Simulation summary

Cu2CdSnTe3Se [Cm] was studied in HSE06 with spin–orbit coupling, where its undoped carriers of each sign (300 K) equals 2.9e+14 per cm³, its undoped carriers of each sign (600 K) equals 1.3e+17 per cm³ and its undoped carriers of each sign (900 K) equals 1.5e+18 per cm³.